Task: estimate the r2SCAN+rVV10 result for C16H20N2 [P21/c].
Answer: nearest neighbours (C–H) 1.08 Å and nearest neighbours (C–N) 1.37 Å

Task: estimate the r2SCAN+rVV10 result for TlMnNbTe3 [P21/m].
Answer: net magnetic moment 0.0 μB/atom